crystal & symmetry & method & magnetic moment [μB per atom] \\
\hline
CdTi$_{2}$N & P$\bar{3}$m1 & GGA-PBEsol & 0.0 \\